First-principles data

crystal & space group & case & method & remark & result \\
\hline
bare tetragonal SrTiO3(001), SrO-ended & - & ordered monolayer of the sulfonic acid C12H26O3S (R-SO3H → RSO3* + H*, R = dodecyl, H* on a surface anion), 3.3 molecules per nm², 1 per cell & BEEF-vdW on rev-vdW-DF2 geometries & not checked against measurements & average reaction energy per adsorbate (uncoated surface and gas as reference, negative = favourable) -3.47 eV \\
gaseous TiCl3(OiPr) & - & name: trichloro(isopropoxo)titanium & G0W0@ωB97X-D3(BJ)//ωB97X-D3(BJ) & not checked against measurements & binding energy of the occupied level numbered 13 from the HOMO, degenerate sets counted once 15.7 eV; binding energy of the occupied level numbered 14 from the HOMO, degenerate sets counted once 16.3 eV; binding energy of the occupied level numbered 15 from the HOMO, degenerate sets counted once 17.2 eV; binding energy of the occupied level numbered 16 from the HOMO, degenerate sets counted once 20.2 eV; binding energy of the occupied level numbered 17 from the HOMO, degenerate sets counted once 23.2 eV; binding energy of the occupied level numbered 18 from the HOMO, degenerate sets counted once 24.4 eV \\
wurtzite GaN & - & B$_{Ga}$–S$_{N}$ center, charge +1, Cs symmetry, local vibrational mode: the highest of 8 & HSE06 at r²SCAN's lattice & - & ν$_{harm}$ 836 1/cm \\
clean TiO$_{2}$(110) surface of rutile & - & reaction AlMe3 → AlMe2* + Me* (dissociative adsorption), 1.15 nm² cell & r²SCAN+rVV10 & this method missed its lab check on barriers; a barrierless path may exist; sensitive to the slab's thickness & forward reaction barrier from the adsorbed state 0.08 eV; saddle-point energy relative to the separated reactants -1.49 eV \\
second transition state in the aqueous cleavage of the Si-O bond of Si(CF3)(OH)2-OSiH3 (a cluster model of a low-k film or a silane's monolayer) by F⁻ & - & 3 further explicit waters, etchant at 1 mol/L, associative path; at this point: Si-O breaks & ωB97M-V/SMD//B3LYP-D4 & - & Si-O WBO (bond to leaving group) 0.11; IAO charge on the central Si atom 1.81 e; IAO partial charge of the leaving oxygen atom -1.04 e \\
ferroelectric LiNbO$_{3}$ & - & point defect Pd$_{Li}$ & DD-RSH-CAM & this charge state isn't settled & closest palladium–oxygen distance, charge state +1 2.19 Å; Pd off-site displacement, q = +1 0.11 Å; closest palladium–oxygen distance, charge state 0 2.19 Å; Pd off-site displacement, q = 0 0.07 Å; closest palladium–oxygen distance, charge state -1 2.19 Å; Pd off-site displacement, q = -1 1.01 Å \\
alpha-quartz SiO$_{2}$ & #154 & S$_{O}$–V$_{O}$ center, charge +1, spin 1/2, about C1 symmetry, nucleus: Si with 2 O at 1.61 to 1.63 Å and 1 S at 2.10 Å, with the most spin & PBEsol on HSE06 geometries & this charge is never the stable one & atomic spin population (Voronoi partitioning) 0.635 electrons \\
Mo & #229 & adsorbed Si* on the (110) facet, unreconstructed, with the step along [1-11], on the vicinal (5 4 -1) surface with terraces 11.5 Å wide, one Si per 8.1 Å of step, with Si at the step, bonded to 2 Mo of the step's foot, 1 Mo of the terrace and 1 Mo of the step's edge & DFT (PBEsol) & not checked against measurements & E − E(most stable terrace site) -0.81 eV \\
ScAl & Pm-3m & free-standing 0.24 nm thick (110) film, 1 atomic layer & PBEsol on rescaled r²SCAN geometries & the relaxation wasn't fully converged & N(E$_{F}$) 1.55 states/(eV atom) \\
polar orthorhombic (Pca21) HfO2 with Al on 6.25% of the cation sites and Nb on 6.25% of the cation sites & - & (001) film at 0% biaxial strain, one quasi-random Hf28Al2Nb2O64 cell, uniform polarization reversal through the tetragonal structure & r²SCAN+rVV10 & the tetragonal structure is distorted & average displacement of the anions with respect to the cations 0.514 Å; anion effective charge Z$_{eff}$ averaged over its displacement -1.96 e \\
β-Si$_{3}$N$_{4}$(0001) surface with 6.0 NH$_{2}$/nm² and 6.0 NH/nm² & - & reaction N-H* + Ta(NtBu)(NEt2)3 → N-Ta(NHtBu)(NEt2)3* (addition across a double bond), 1.50 nm² cell & HSE06-D3(BJ)//r²SCAN+rVV10 with a ωB97M-V cluster correction & not checked against measurements & barrier height ΔE‡ referenced to the adsorbed reactant state 1.85 eV; relative energy of the TS (separated reactants = 0) 0.79 eV; activation barrier for the reverse reaction 0.50 eV; maximum cumulative rise in energy from any state to a later one on the reaction profile, net of any dips 1.85 eV \\
the aqueous cleavage of the Si-Si bond of SiHF-Si on an edge of a ten-atom cage cut from silicon and capped with H, as on a (100) face (a cluster model of silicon) by NH2O⁻ & - & 3 further explicit waters, etchant at 1 mol/L, associative path & ωB97M-V/SMD//B3LYP-D4 & this method missed its lab check & electronic energy of TS4 (H transfer) relative to the separated reactants -66.8 kJ mol⁻¹; E$_{el}$(product complex) − E$_{el}$(separated reactants) -189.4 kJ mol⁻¹ \\
W$_{5}$Si$_{3}$ & #140 & W5Si3-type structure, in tension along [001], other stresses relaxed & r2SCAN meta-GGA & past the first instability in r2SCAN & lowest normal-mode frequency of a small supercell at tensile strain ε = 7.5% (centre-of-mass translations omitted, negative for an unstable mode) -1.77 THz; lowest normal-mode frequency of a small supercell at tensile strain ε = 12.5% (centre-of-mass translations omitted, negative for an unstable mode) -3.40 THz; lowest normal-mode frequency of a small supercell at tensile strain ε = 20% (centre-of-mass translations omitted, negative for an unstable mode) -4.00 THz; lowest normal-mode frequency of a small supercell at tensile strain ε = 30% (centre-of-mass translations omitted, negative for an unstable mode) -3.75 THz \\
alpha-Al$_{2}$O$_{3}$ & - & Ca$_{Al}$–Ge$_{Al}$ center, charge +1, spin 1/2, about C1 symmetry, nucleus: O with 4 Al at 1.84 to 1.98 Å, 2.8 Å from the atom with the most spin & HSE06 hybrid DFT & - & spin-up minus spin-down p occupation in the atom's PAW sphere 0.020 electrons \\
hydroxylated monoclinic HfO2(-111), with 2.3 terminal OH, 2.3 bridging OH and 2.3 H2O per nm² & - & surface Hf atom (bonded to 6 O, and to Cl of the adsorbate; 1.9 Å below the adsorbate-free surface's top heavy atom; one of 2 alike) beside reacted Si2Cl6 (split into Cl4Si2 (on O) and 2 × Cl (on Hf)), coverage 0.76 per nm² & r²SCAN+rVV10 & other products may be lower & shortest Hf–O bond 2.08 Å; largest bonded Hf–O distance 2.20 Å; Hf(surface)-Cl(adsorbate) bond distance 2.56 Å \\
SiO$_{2}$/4H-SiC stack with (0001) and (000-1) interfaces (model 4) & - & regular C-C bond with added F (charge +1; 0.2 Å into the 4H-SiC from the interface at the Si face (0001) of 4H-SiC; nearest its centre are C at 1.0 Å, C at 1.6 Å and C at 1.9 Å) in a stack & PBEsol on HSE06 geometries & atoms' shifts narrowly missed their lab check; one small model of the interface; the passivant doesn't stay bonded at the defect; a bond of the stack has broken; the named bond stays whole, and another breaks & initial-state O 1s binding energy shift due to the defect, for a single atom 3.5 Å from the defect centre 0.34 eV; defect-induced O 1s core-level binding energy shift (initial-state approximation, single atom at 3.6 Å from the defect centre, lower-valued of 2 groups there) 0.14 eV; initial-state O 1s core-electron binding energy shift (ΔCEBE) induced by the defect on one atom lying 3.6 Å from its centre, the higher in value of 2 classes at that radius 0.41 eV; initial-state C 1s binding energy shift due to the defect, for a single atom 3.7 Å from the defect centre 0.57 eV; initial-state Si 2p binding energy shift due to the defect, for a single atom 3.7 Å from the defect centre 0.80 eV; initial-state O 1s binding energy shift due to the defect, for a single atom 4.0 Å from the defect centre 0.15 eV \\
reaction Sc(MeCp)3* → Sc(MeCp)2* + (MeCp)* on Al/Sc-terminated Al3Sc(111) precovered with 6.9 H per nm² & - & 2.03 nm² cell & harmonic transition-state theory on RPBE//rev-vdW-DF2 & the surface itself rearranges; the barrier may be too high, as the path starts above the reactants' lowest state; the search may have missed a lower arrangement of the layer; no saddle was found on the path; may be too fast, as any rise to the separated fragments isn't counted; the reactant is unbound in this method, so this means little & log10 of the forward rate constant in s⁻¹ at 200 °C 5.8; log10 of the forward rate constant in s⁻¹ at 300 °C 7.1; log10 of the forward rate constant in s⁻¹ at 400 °C 8.1 \\
the reaction RuF5* → RuF4* + F* on Ru/Si-terminated CsCl-type RuSi(110) precovered with 10.3 F per nm² & - & 0.97 nm² cell & r²SCAN+rVV10//rev-vdW-DF2 & the same calculation in rev-vdW-DF2 missed its lab check on clean surfaces' barriers; the layer has a lower arrangement that the search missed; the surface itself rearranges; counts from the reactant's rearranged layer; the top may be too high, as its layer is in a higher form than the reactant's; the search may have missed a lower arrangement of the layer; may include a further rebuilding of the surface; the layer is metastable; any barrier to entering the layer is left out; no saddle was found on the path & maximum energy along the proposed reaction path, relative to the gas-phase reactant -4.64 eV \\
bare w-ZnO(10$\bar{1}$0) & - & ordered monolayer of the amine C18H39N (R-NH2 → RNH2*, R = octadecyl), 4.47 molecules per nm², 3 per cell & BEEF-vdW on rev-vdW-DF2 geometries & this kind of calculation missed its lab check; such changes were mostly too negative & ΔWF upon coating (vacuum-level offset, band bending not included) -2.55 eV \\
an interstitial N2 molecule in amorphous In-Ga oxide (In:Ga = 1:1) & - & mean over sites beside voids & HSE06 + transition-state theory with r²SCAN prefactors & a learned potential made the glass; not checked against measurements; a lower hop is often missed; one hop doesn't show how mobile it is & log10 of the per-second rate of N$_{2}$ relocation over the lowest barrier, 0 charge state, 100 °C -15.6; log10 of the per-second rate of N$_{2}$ relocation over the lowest barrier, 0 charge state, 250 °C -7.5; log10 of the per-second rate of N$_{2}$ relocation over the lowest barrier, 0 charge state, 400 °C -3.1 \\
regular Hf-O bond near the interface of the (100) face of orthorhombic HfO$_{2}$ on amorphous SiO$_{2}$ & - & 0.6 Å into the orthorhombic HfO2 from interface 1, total charge 0, reaction: Hf-O + H2O → Hf-OH + H-O & r2SCAN meta-GGA & one path at one site in one model; a route with other bond changes is lower; not checked against measurements & forward activation energy 1.03 eV; reverse reaction barrier 0.76 eV \\
adsorbate-free Ti (0001) facet & - & O atom (bonded to 3 Ti of the surface) of reacted acetylacetone (enol) (split into C5H7O (on Ti), O (on Ti) and H (on Ti)), coverage 0.84 per nm² & r²SCAN ΔSCF on r²SCAN+rVV10 geometries & its lab check passed, but had no case like this; other products may be lower & O 1s BE (vs. E$_{F}$, one-point calibration to experiment) 530.22 eV \\
bare (010)-oriented β-Ga$_{2}$O$_{3}$ surface & - & Cl atom (bonded to 2 Ga of the surface) of reacted SiHCl3 (split into Cl2HSi (on Ga and O) and Cl (on Ga)), coverage 0.73 per nm² & HSE06 ΔSCF on r²SCAN+rVV10 geometries & its lab check passed, but had no case like this; the surface is metastable, as it has a lower form; other products may be lower & binding energy E$_{b}$ of the chlorine 2p3/2 level with respect to the vacuum level of the surface without adsorbates (calibrated to one measured line) 205.49 eV \\
the reaction Hf(CH3)2(Cp)* → Hf(CH3)(Cp)* + CH3* on Hf/N-terminated HfN(100) & - & - & harmonic transition-state theory on rev-vdW-DF2 & this method missed its lab check on barriers; the saddle has no imaginary mode on a rigid slab & log10 of the forward rate constant in s⁻¹ at 200 °C 5.0; log10 of the forward rate constant in s⁻¹ at 300 °C 6.3; log10 of the forward rate constant in s⁻¹ at 400 °C 7.2; base-10 logarithm of the per-site reverse rate constant in s⁻¹ at 300 °C and unit coverages 7.0 \\
bare MgO(100) & - & surface O atom (bonded to 5 Mg, and to Ti of the adsorbate; 0.2 Å above the adsorbate-free surface's top heavy atom) beside intact adsorbed Ti(OiPr)4, coverage 0.57 per nm² & HSE06 ΔSCF on r²SCAN+rVV10 geometries & its lab check passed, but had no case like this & binding energy E$_{b}$ of the oxygen 1s level with respect to the vacuum level of the surface without adsorbates (calibrated to one measured line) 535.18 eV; E$_{B}$(O 1s) − E$_{B}$(substrate O 1s) 1.48 eV \\
strained H:Si(001)-2×1 (ε$_{∥}$ = −3.0%) & - & neutral N atom on Si's site, 2.22 nm² cell & r²SCAN+rVV10 & includes a rearrangement of the surface; its k-points omit Γ, so the gap may be too wide & computed gap of the thin slab with its surface states (with N in the fourth atomic layer (between the dimer rows)) 0.91 eV; computed gap of the thin slab with its surface states (with N in the fourth atomic layer (under a dimer row)) 0.19 eV \\
Ruddlesden-Popper Sr$_{4}$Ti$_{3}$O$_{10}$ with Ti-site Zr substitution (x = 2/2 per formula unit) & - & lowest arrangement found, stress-free, space group P21/c, the ideal Ruddlesden-Popper cell's axes a ≤ b & PBEsol on r²SCAN+rVV10 geometries & not checked against measurements; the Ruddlesden-Popper cell can't hold tilts that may lower it & average strontium Born charge along a 2.43 e; average Born effective charge of Sr along the b axis 2.43 e; average Born effective charge of Sr along the c axis 2.70 e; average titanium Born charge along a 6.81 e; average Born effective charge of Ti along the b axis 6.81 e; average Born effective charge of Ti along the c axis 5.78 e \\
Al(C$_{2}$H$_{5}$)$_{3}$ adsorbate on the RhAl(110) slab with mixed Al–Rh termination and a pre-existing Cl adlayer of 5.9 atoms/nm² & - & 1.01 nm² cell & rev-vdW-DF2 & the layer rearranges into a higher form than its reference, and a lower one may exist; it may split as it lands & minimum bond length from adsorbed-species carbon to surface rhodium 2.25 Å; r$_{max}$(Al–C), adsorbate-internal bonds 2.42 Å; longest carbon-carbon bond length in the adsorbate 1.54 Å \\
adsorbed Al(CH$_{3}$)$_{2}$Cl on a NiAl(110) surface terminated by aluminum and nickel and already carrying 2.4 acetylacetonate ligands per square nanometer & - & 1.64 nm² cell, acac: acetylacetonate & rev-vdW-DF2 & - & minimum bond length from adsorbed-species aluminum to surface nickel 2.46 Å; minimum bond length from adsorbed-species chlorine to surface aluminum 2.40 Å; intra-adsorbate Al–C bond length 1.99 Å; intra-adsorbate Al–Cl bond length 2.46 Å \\
Ta$_{4}$N$_{3}$ & #139 & point defect Pd$_{i}$, vacancy-ordered rock-salt structure & r2SCAN meta-GGA & not checked against measurements; the ideal crystal is unstable in this method & heat of solution of Pd from bulk palladium 4.83 eV \\
Hf(CH$_{2}$)(CH$_{3}$)(ads) → Hf(CH$_{3}$)(ads) + CH$_{2}$(ads) on HfSi(210) (Si termination, cell axes b < c < a) & - & - & rev-vdW-DF2 & - & r(Hf···C) of the scissile bond in the transition structure 3.84 Å; magnitude of the imaginary frequency at the transition state in the rigid-slab approximation 44 1/cm; net adsorbate charge at the transition state from Bader analysis -0.76 e; ZPE correction to E$_{a}$,fwd 0.02 eV \\
rutile GeO$_{2}$ & #136 & point defect Co$_{Ge}$, net spin 1 μB at charge 0 and 0 μB at charge -1 & r2SCAN meta-GGA & a lower electronic state was found & generalized coordinate change ΔQ, charge states 0/-1 0.80 amu^½ Å; largest atomic displacement between the 0 and -1 charge states 0.04 Å \\